First-principles data

Task: estimate the r2SCAN result for Li2MgSiS4 (Pmn21).
Answer: shear modulus 19 GPa and Young's modulus 51 GPa

Task: estimate the r²SCAN+rVV10 result for Cs2KLuI6 (Fm-3m, no. 225).
Answer: shear modulus 6 GPa and Young's modulus 15 GPa